First-principles data

Compound	Symmetry	System	Functional	Remark	Result
HfZr₄Cu	P4/mmm	-	GGA-PBEsol	-	cell volume per atom 20.3 Å³/atom
zirconium orthogermanate	Cmmm	-	r²SCAN	-	static dielectric constant ε0 23.3
Ti₃Cu₂Al₃	P3m1	-	GGA-PBEsol	-	density of states within about 0.2 eV of the Fermi energy 0.711 states/eV per atom; electron spin polarization in an energy window around EF -13.07 %; Hill shear modulus 51.43 GPa; VRH-averaged elastic modulus E 133.5 GPa; second-order elastic constant C11 180.3 GPa; second-order elastic constant C12 89.99 GPa
ScAgGa	P6̄m2	uniaxial [11̄00] strain of +0.75%	PET-MAD-S 1.6 (machine-learned potential)	without LO-TO splitting	top zone-centre optical mode 205 cm-1
SrCo₂O₃	Cmmm	-	HSE12s	doubtful: the cell isn't fully relaxed	cell volume per atom 13.0 Å³/atom
K₂Li₄LaAcAs₄	C2/m	-	PET-MAD-S 1.6 (machine-learned potential)	-	speed of sound (shear waves, polycrystal) 2.536 km/s; Debye temperature (elastic) 283.4 K
HfWMo2Te8	C2	-	LDA	-	formation energy from the elements -0.29 eV per atom
TiCoSi	P6̄2m	-	PBEsol+DMFT	-	largest long-lived d-shell local moment in the paramagnetic state 0.161 Bohr magnetons; max. d-shell μ_inst 1.607 Bohr magnetons; quasiparticle mass enhancement factor m*/mb 1.289
AuAgIn₂	Pm	-	GGA-PBEsol	doubtful: it relaxed to a cell whose proportions differ from the given one's by over 8%	Poisson's ratio (Voigt–Reuss–Hill average) 0.377; longitudinal sound speed in the polycrystalline material 3.173 km/s; speed of sound (shear waves, polycrystal) 1.410 km/s; Debye temperature (elastic) 173.4 K
Cd₂SiS₄	I4̄2m	uniaxial [100] strain of +1%	HSE06	-	calculated lowest direct band-gap energy E_dir 3.616 eV
Y₂SSe₂	R3̄m	-	LDA	-	hole effective mass mh* harmonically averaged over directions 0.843 mₑ; Hill shear modulus 18.97 GPa; VRH-averaged elastic modulus E 48.43 GPa; second-order elastic constant C11 100.6 GPa; second-order elastic constant C12 25.65 GPa
Na₄BaBi₂	R3̄m	-	GW (G0W0@PBEsol)	-	calculated lowest direct band-gap energy E_dir 0.658 eV
HfRuSn	F4̄3m	-	PET-OMat-S (machine-learned potential)	without LO-TO splitting	top zone-centre optical mode 146 cm-1
Ag₂HgGeS₂Te₂	Fmm2	-	PET-OMat-S (machine-learned potential)	-	cell volume per atom 28.5 Å³/atom
WMoRh₆	P6̄m2	-	optB88-vdW	-	density of states within about 0.2 eV of the Fermi energy 0.820 states/eV per atom
Sb2S2Se	R-3m	-	rVV10	-	lowest optical-branch frequency at the BZ center (negative for an imaginary mode) 51.34 cm-1